DFT results

At the optB88-vdW on rev-vdW-DF2 geometries level, an ordered monolayer of the thiol C6H5F9S (R-SH → RS* + ½ H2, R = 1H,1H,2H,2H-perfluorohexyl) on unmodified tungsten (110) (3.54 molecules per nm², 1 per cell) (remark: this kind of calculation missed its lab check; such changes were mostly too negative; noisy by about 0.05 eV) shows a ΔWF upon coating of -0.22 eV. At the r2SCAN+rVV10 level, rocksalt-structured AlN with substitutional B at a cation fraction of 8.33% (stress-free, one quasi-random Al44B4N48 cell) shows a volume per cation of 16.51 Å^3. According to ωB97M-V/SMD//B3LYP-D4 with no outer waters, the aqueous conversion of [Ni(C2H7O7P2)(H2O)5]⁺ (octahedral, triplet, ligand bound by 1 phosphoryl O, protonated at alcohol O and phosphoryl O ×3) to [Ni(C2H7O7P2)(H2O)4]⁺ (octahedral, triplet, ligand bound by 2 phosphoryl O, protonated at alcohol O and phosphoryl O ×3) (balanced by liquid water; ligand, in any protonation state: 1-hydroxyethane-1,1-diphosphonate) (remark: not checked against measurements) has a standard free energy change ΔG° at 25 °C of -8.3 kJ/mol. According to RPBE at r2SCAN's lattice, interstitial H in 3C-SiC (F-43m) (3C polytype, charge -1, Td symmetry, local vibrational mode: the only one, 3-fold degenerate) has a vibrational frequency in the harmonic approximation of 1412 cm^-1. At the DFT (r2SCAN) level, an In atom (bonded to 7 O; 3.90 Å from the defect) at an O vacancy (charge 0; the missing O was bonded to 1 In and 3 Zn; nearest metals In at 1.5 Å, Zn at 1.5 Å, Zn at 2.4 Å, Zn at 2.9 Å and In at 3.5 Å) in amorphous In-Ga-Zn oxide (In:Ga:Zn = 5:1:6) (remark: such values missed their lab check, which had only other elements; a learned potential made the glass; it may ionize in a larger cell) shows a ¹¹⁵In quadrupolar coupling constant C_Q of 176 MHz and a quadrupolar asymmetry parameter ηQ of 0.84. According to optB88-vdW//r2SCAN+rVV10, the reaction Mo(CO)5* + H2 → Mo(CO)4(H2)* + CO on AlN(0001), with NH2 on three in four of the top Al atoms and NH3 on the rest, carrying the product of Mo(CO)6 → Mo(CO)5* + CO (1.00 nm² cell) (remark: not checked against measurements; the polar slab has an unscreened field) has an energy of the adsorbed products relative to the separated reactants of 0.95 eV, an overall energy change of reaction from isolated reactants to isolated products of 1.19 eV and an energy required to desorb the gaseous product of 0.23 eV. At the DFT (r2SCAN) level, a-HfO2/a-InGa3Zn2O8 interface with a nearby oxygen vacancy (1.0 Å into the amorphous HfO2 from interface 1, at a site bonded to 3 Hf) (remark: one site in one model; shallow levels aren't counted; includes a wider rearrangement of the stack; a lower structure may be missing) shows a q for E_VBM ≤ EF ≤ E_CBM in a-InGa3Zn2O8 of 2 e. According to rev-vdW-DF2 on r2SCAN+rVV10 geometries, the reaction Si-N + H2 → Si-H + H-N of one molecule with one Si-N bond in SiOCN (amorphous, 11 at% H, model formula Si40O40N18C10H14) (at one 1.73 Å bond picked for a low transition state, with the attacked Si bonded to 2 O, 1 N and 1 C, and the leaving N to 3 Si at angles of 107° and 135° to the bond) (remark: not checked against measurements; the glass is a bond-switching model) has an energy of the pre-reaction complex relative to the gas-phase molecule and the bare glass of -0.14 eV.